First-principles data

r2SCAN+rVV10 gives HF-adsorbed fluorinated m-HfO2(-111) (rearranged, with surface F, 4.6 HF/nm²) (1.31 nm² surface cell) (remark: a rebuilt layer, which a real surface needn't reach; from a provisional projection) an average F–Hf ICOHP of added F bonded to 2 Hf of -4.30 eV and an average F–Hf ICOBI of added F atoms coordinated to 2 Hf of 0.43.